Calculated properties

## AlNbO4 (Pnc2)
r²SCAN+D3(BJ)-ATM results
remark: doubtful
direction-averaged hole mass mh (harmonic mean): 2.002 m_0

## Li3TaSSe3 (R3m)
DFT (LDA) results
remark: doubtful
direction-averaged hole mass mh (harmonic mean): 1.632 m_0

## Rb2Li2PbO4 (C2/m)
SCAN results
direction-averaged hole mass mh (harmonic mean): 2.211 m_0

## Pb3Mg2S5 (R-3m)
DFT-PBEsol results
direction-averaged hole mass mh (harmonic mean): 0.262 m_0